Calculations on HfZrTaNb5S12 (P1, #1) with TPSS (remark: doubtful: it includes the strain energy of another functional's geometry) yield an energy of mixing from Zr2TaNb5S12 and Hf2TaNb5S12 in the P1 structure of 0.153 meV/atom.